We ran PBEsol on HSE06 geometries on a Si dangling bond (backed by two O and one Si) with added F (charge 0; 1.7 Å into the amorphous SiO2 from the interface; nearest its centre are F at 0.8 Å, Si at 0.8 Å and O at 2.0 Å) in a stack of Si(110) with an overlayer of SiO2 (remark: atoms' shifts narrowly missed their lab check; one small model of the interface) and found that its initial-state Si 2p binding energy shift due to the defect, for a single atom 0.8 Å from the defect centre is 0.58 eV, its average initial-state O 1s BE shift due to the defect for 2 atoms 2.0 Å from its center is 0.12 eV, its initial-state Si 2p binding energy shift due to the defect, for a single atom 2.6 Å from the defect centre is 0.10 eV, its defect-induced ΔE_B(O 1s) (initial state, one atom 3.2 Å from the defect center, lower of 2 distinct values there) is -0.13 eV, its initial-state O 1s core-level shift (CLS) in binding energy due to the defect for a single atom at 3.2 Å from its centre (higher in value of 2 inequivalent sites there) is -0.04 eV and its initial-state O 1s binding energy shift due to the defect, for a single atom 3.5 Å from the defect centre is 0.01 eV.
We ran PBEsol on HSE06 geometries on an O vacancy (charge 0; 2.3 Å into the amorphous SiO2 from the interface at the C face (000-1) of 4H-SiC; nearest its centre are Si at 1.4 Å, Si at 1.4 Å and O at 2.4 Å) in a stack of nitrided SiO2 on the polar faces of 4H-SiC (remark: atoms' shifts narrowly missed their lab check; one small model of the interface) and found that its defect-induced ΔE_B(Si 2p) (initial state, one atom 1.4 Å from the defect center, lower of 2 distinct values there) is -0.12 eV, its initial-state Si 2p core-level shift (CLS) in binding energy due to the defect for a single atom at 1.4 Å from its centre (higher in value of 2 inequivalent sites there) is -0.01 eV, its average initial-state O 1s BE shift due to the defect for 2 atoms 2.4 Å from its center is 0.07 eV, its average initial-state O 1s BE shift due to the defect for 2 atoms 2.5 Å from its center is 0.10 eV, its initial-state O 1s binding energy shift due to the defect, for a single atom 2.8 Å from the defect centre is -0.09 eV and its initial-state C 1s binding energy shift due to the defect, for a single atom 3.0 Å from the defect centre is 0.14 eV.